Computed values

## Pb4AsSbBr2 [P2/m]
r2SCAN results
formation energy: -0.53 eV per atom

## Na2AgF3 [Immm]
SevenNet-l3i5+D3(BJ) (machine-learned potential) results
formation energy: -2.21 eV per atom

## NbRuIr2 [P4/mmm]
PBEsol results
formation energy: -0.50 eV per atom

## P2O2Te [I4/mmm]
PBEsol results
formation energy: -0.28 eV per atom

## RbScHgBr6 [P312]
LDA results
remark: doubtful: it includes the strain energy of another functional's geometry
formation energy: -1.59 eV per atom

## Cs2TiCl6 [P-3m1]
r2SCAN results
formation energy: -2.15 eV per atom
experiment: Cs2TiCl6 (Fm-3m): formation enthalpy = -1797 kJ/mol

## Sr2K2AsPO8 [Amm2]
PBEsol results
formation energy: -2.41 eV per atom

## Ta2RhSi2 [P4/mbm]
HSE06 results
remark: doubtful: it includes the strain energy of another functional's geometry
formation energy: -0.74 eV per atom

## Ge7Si3 [R3m]
optB86b-vdW results
formation energy: 0.03 eV per atom

## HfZrS4 [P2/m]
PET-OMAD-S+D3(BJ) (machine-learned potential) results
formation energy: -1.70 eV per atom

## TaGaSeCl4 [C2]
vdW-DF2 results
formation energy: -1.33 eV per atom

## BaPt3Ag2 [P6/mmm]
SCAN results
remark: doubtful: it includes the strain energy of another functional's geometry
formation energy: -0.46 eV per atom

## InAl2P2Sb [P3m1]
r2SCAN results
formation energy: -0.39 eV per atom

## BaGeF [R-3m]
r2SCAN results
formation energy: -2.36 eV per atom

## SrCaPd2Zn [Imm2]
MS-PBEl results
formation energy: -0.59 eV per atom

## Ti6In2ON [Fm-3m]
PBEsol results
formation energy: -1.11 eV per atom

## SnC6Si [P3m1]
AM05 results
remark: doubtful: it includes the strain energy of another functional's geometry
formation energy: 0.98 eV per atom

## Zn3SeTeS [Cc]
PBEsol results
formation energy: -0.61 eV per atom

## MgTaRh2 [I4/mmm]
OFR2 results
formation energy: -0.56 eV per atom

## MoPt2Cu [Pmmm]
mBEEF results
formation energy: -0.28 eV per atom

## ZrTi2Te6 [P-31m]
HSE06+D3(BJ) results
formation energy: -0.89 eV per atom

## Hf3TaS6Te2 [C2/m]
HSE06+D3(BJ) results
formation energy: -1.44 eV per atom

## KCl2 [I4/mmm]
r²SCAN+D3(BJ)-ATM results
formation energy: -1.58 eV per atom

## CaCdMgSi2 [I-4m2]
PBEsol results
formation energy: -0.28 eV per atom

## CsZnBiBr6 [P312]
LDA results
formation energy: -1.26 eV per atom

## CuScAl4O8 [R3m]
r²SCAN+D3(BJ) results
formation energy: -2.99 eV per atom

## CoCu2In2 [P3m1]
r2SCAN results
remark: doubtful
formation energy: 0.11 eV per atom

## CdP2 [Pna21]
rSCAN results
formation energy: -0.19 eV per atom

## CaCdF2Cl2 [P2/m]
LDA results
remark: doubtful: it includes the strain energy of another functional's geometry
formation energy: -2.60 eV per atom

## OsSi2 [P4/mmm]
SevenNet-l3i5 (machine-learned potential) results
formation energy: -0.29 eV per atom
experiment: OsSi2 (Cmce): formation enthalpy = -24.6 kcal/mol (298 K)

## Ni4Mn3Cu [Fmm2]
LDA results
remark: doubtful: it includes the strain energy of another functional's geometry
formation energy: 0.28 eV per atom

## NaIn3P2S2 [P-4m2]
HSE06 results
formation energy: -0.65 eV per atom